Q: What does r²SCAN give for InPt4Mg3 (I4/mmm, No. 139) (remark: metallic, and in good metals electrons carry most of the heat)?
A: The bulk over shear modulus is 2.06, the longitudinal sound speed is 4.37 km/s, the transverse sound speed is 2.37 km/s, the mean sound speed is 2.65 km/s, the Debye temperature is 313 K and the minimum lattice thermal conductivity is 0.80 W/(m K).

Q: What does r²SCAN give for PdAu2Ga3 (Pmc21) (remark: metallic, and in good metals electrons carry most of the heat)?
A: The bulk over shear modulus is 3.07, the longitudinal sound speed is 3.81 km/s, the transverse sound speed is 1.81 km/s, the mean sound speed is 2.04 km/s, the Debye temperature is 237 K and the minimum lattice thermal conductivity is 0.63 W/(m K).